crystal; symmetry; theory; remark; ΔEf [eV/atom]
Cs2PbMgBr6; P4/mmm, #123; DFT-r2SCAN; -; -1.76
AlIn2N3; C2/m, #12; PET-OMAD-S (machine-learned potential); doubtful: it includes the strain energy of another functional's geometry; 0.04